DFT results

Q: What does DFT (r2SCAN) give for AlGeP(11-20) surface (#156)?
A: The VBM depth below vacuum is 5.21 eV.

Task: estimate the r2SCAN+rVV10 result for Al2BiInSb2(100) surface (#44).
Answer: VBM depth below vacuum 4.73 eV

Q: What does r2SCAN+rVV10 give for the (11-20) surface of AlP (P63mc)?
A: The VBM depth below vacuum is 6.03 eV.

Task: estimate the DFT (r2SCAN) result for LiSbSn(101) surface (#129).
Answer: VBM depth below vacuum 3.85 eV

Task: estimate the r2SCAN+rVV10 result for Cd2LaNaS2Te2(0001) surface (#166).
Answer: VBM depth below vacuum 3.40 eV

Task: estimate the DFT (r2SCAN) result for CaLiSb(210) surface (#62).
Answer: VBM depth below vacuum 4.30 eV

Task: estimate the r2SCAN+U result for CrFe2LiO8Rh2(100) surface (#96).
Answer: VBM depth below vacuum 4.87 eV

Task: estimate the r2SCAN+U result for Ni2O7TlY(100) surface (#74) (non-spin-polarized).
Answer: VBM depth below vacuum 5.31 eV

Task: estimate the DFT (r2SCAN) result for B4NpO16Ta3(011) surface (#21).
Answer: VBM depth below vacuum 6.96 eV

Q: What does DFT (r2SCAN) give for the (010) surface of Cs2Li2SnO4 (P-1)?
A: The VBM depth below vacuum is 4.09 eV.

Task: estimate the DFT (r2SCAN) result for the (110) surface of Y2IrAlH12 (I-42d).
Answer: VBM depth below vacuum 5.98 eV

Q: What does DFT (r2SCAN) give for Ge2N7NbTh2(100) surface (#113)?
A: The VBM depth below vacuum is 5.14 eV.

Task: estimate the DFT (r2SCAN) result for BaCa2N4OZn4(01-18) surface (#166).
Answer: VBM depth below vacuum 2.89 eV

Task: estimate the r2SCAN+rVV10 result for Ag2Ba3Si2Te8(001) surface (#122).
Answer: VBM depth below vacuum 5.23 eV

Task: estimate the r2SCAN+rVV10 result for the (120) surface of Ag2CuAsSe2S2 (Pmn21).
Answer: VBM depth below vacuum 5.29 eV

Task: estimate the r2SCAN+U result for Cu2O11Ta4(10-1) surface (#15).
Answer: VBM depth below vacuum 6.48 eV

Q: What does DFT (r2SCAN) give for the (100) surface of Cd2Sn3O8 (C2/m)?
A: The VBM depth below vacuum is 6.53 eV.

Q: What does r2SCAN+rVV10 give for the (0001) surface plane of tellurium disulfide (TeS2) (#164)?
A: The VBM depth below vacuum is 6.14 eV.

Task: estimate the DFT (r2SCAN) result for wurtzite-stannite Cu2HgSe4Si(010) surface.
Answer: VBM depth below vacuum 5.08 eV

Q: What does DFT (r2SCAN) give for the (101) surface plane of manganese germanium nitride (MnGeN2) (#122)?
A: The VBM depth below vacuum is 5.36 eV.

Task: estimate the DFT (r2SCAN) result for Bi4O11SrTa2Te(100) surface (#26).
Answer: VBM depth below vacuum 5.48 eV

Q: What does DFT (r2SCAN) give for BaGeO6Te(2-1-12) surface (#149)?
A: The VBM depth below vacuum is 6.57 eV.

Q: What does DFT (r2SCAN) give for KO6Sb2Ta(100) surface (#205)?
A: The VBM depth below vacuum is 4.89 eV.

Task: estimate the r2SCAN+rVV10 result for the (100) surface of Li2BaSiSe4 (I-42m).
Answer: VBM depth below vacuum 6.06 eV

Task: estimate the DFT (r2SCAN) result for the (10-14) surface plane of sodium bismuth sulfide (NaBiS2) (#166).
Answer: VBM depth below vacuum 5.00 eV

Q: What does DFT (r2SCAN) give for the (10-10) surface of Al3AsS6 (P63)?
A: The VBM depth below vacuum is 6.85 eV.

Task: estimate the DFT (r2SCAN) result for the (0001) surface of K3TaNb2(BO3)6 (P-1).
Answer: VBM depth below vacuum 4.91 eV

Q: What does r2SCAN+D4 give for the (0001) surface of MoSeS (P-3m1)?
A: The VBM depth below vacuum is 6.00 eV.

Q: What does r2SCAN+rVV10 give for Cd2CsMgRbTe4(100) surface (#46)?
A: The VBM depth below vacuum is 3.21 eV.

Task: estimate the DFT (r2SCAN) result for the (010) surface of LiPaO3 (Cmcm).
Answer: VBM depth below vacuum 5.00 eV

Task: estimate the DFT (r2SCAN) result for Br6Cl8SrW6(01-12) surface (#148).
Answer: VBM depth below vacuum 6.60 eV

Q: What does DFT (r2SCAN) give for Ba3NSb(11-20) surface (#194)?
A: The VBM depth below vacuum is 1.96 eV.